Calculated properties

formula & space group & system & experiment & functional & result \\
\hline
BiCuMg14 & P-6m2 & - & - & r²SCAN & unit cell dimension a 6.296 Å; unit-cell parameter c 10.23 Å \\
Ti2Hf5C3N4 & R3m & Zr_Hf defect (site 5 of 5), 20% Zr & - & r²SCAN & unit cell dimension a 3.191 Å; unit-cell parameter c 54.57 Å; avg. dopant–NN distance (6 neighbors) 2.319 Å; volumetric strain based on volume per atom 0.667 % \\
VBa2O4 & I4/mmm & - & - & r²SCAN & unit cell dimension a 4.033 Å; unit-cell parameter c 13.05 Å; ρ 6.096 g/cm³; mean nearest-neighbour distance 2.160 Å; Ba–neighbour distance averaged over the 9 closest atoms 2.791 Å \\
Co7Ge4 & P-6m2 & Cu_Co defect (site 1 of 4), 1 in 21 & - & GGA-PBEsol & unit cell dimension a 3.923 Å; unit-cell parameter c 9.759 Å; avg. dopant–NN distance (11 neighbors) 2.495 Å; volumetric strain based on volume per atom 0.306 % \\
Ga3P2As & P3m1 & - & - & r²SCAN & unit cell dimension a 3.893 Å; unit-cell parameter c 19.26 Å \\
Nb26LaC27 & Fm-3m & - & - & r²SCAN & unit cell dimension a 13.55 Å \\
SnAgY2 & P4/mmm & Pt_Ag defect, 25% Pt & - & r²SCAN & unit cell dimension a 5.048 Å; unit-cell parameter c 3.956 Å; avg. dopant–NN distance (14 neighbors) 3.441 Å; volumetric strain based on volume per atom -0.521 % \\
Zr2N & I41/amd & - & - & r²SCAN & unit cell dimension a 4.523 Å; unit-cell parameter c 9.628 Å \\
chalcopyrite GaAgTe2 & - & - & a = 6.301, c = 11.96 Å (chalcopyrite, 298 K) & r²SCAN & unit cell dimension a 6.364 Å; unit-cell parameter c 12.13 Å \\
NiMo7 & Im-3m & - & - & GGA-PBEsol & unit cell dimension a 6.185 Å \\
Pt3RuSr2Ge4 & P-4m2 & - & - & r²SCAN & unit cell dimension a 4.301 Å; unit-cell parameter c 10.43 Å \\
Bi2Pt & Pnnm & - & Bi2Pt (pyrite, Pa-3): density = 13.526 g/cm³ (298 K) & r²SCAN & unit cell dimension a 5.635 Å; b 6.805 Å; unit-cell parameter c 4.203 Å; ρ 12.63 g/cm³; mean nearest-neighbour distance 2.767 Å; minimum interatomic distance 2.767 Å \\
ZnCu2GeTe4 & I-42m & Co_Cu defect, 1 in 8 & - & r²SCAN & unit cell dimension a 6.049 Å; unit-cell parameter c 11.97 Å; avg. dopant–NN distance (4 neighbors) 2.562 Å; volumetric strain based on volume per atom 0.608 % \\
Y2C3N6 & C2/m & - & - & HSE & unit cell dimension a 14.30 Å; b 3.792 Å; unit-cell parameter c 5.202 Å \\
thortveitite (Sc2Si2O7) & C2/m & Li substituting for Sc, 1 in 8 & - & HSE & unit cell dimension a 6.459 Å; b 8.649 Å; unit-cell parameter c 4.687 Å; avg. dopant–NN distance (6 neighbors) 2.364 Å; volumetric strain based on volume per atom 1.089 % \\
Ag4Pd3 & Immm & - & - & r²SCAN & unit cell dimension a 2.850 Å; b 3.982 Å; unit-cell parameter c 19.93 Å; ρ 11.02 g/cm³; mean nearest-neighbour distance 2.827 Å; minimum interatomic distance 2.827 Å \\